| Formula | Symmetry | System | Theory | Remark | Result |
|---|---|---|---|---|---|
| MgZnSe2 | P-4m2 | Si on Se's site, an ordered alloy | r2SCAN+rVV10 | this charge state isn't settled | distance from the Si atom to its nearest neighbour, Se (charge +4) 2.39 Å; displacement of the Si atom from the lattice site (charge +4) 2.32 Å; distance from the Si atom to its nearest neighbour, Zn (charge +2) 2.28 Å; displacement of the Si atom from the lattice site (charge +2) 1.97 Å |
| rhombohedral Bi2Se3 | R-3m | interstitial Si | r2SCAN+rVV10 | - | distance from the Si atom to its nearest neighbour, Se (charge +4) 2.27 Å; distance from the Si atom to its nearest neighbour, Se (charge +2) 2.32 Å |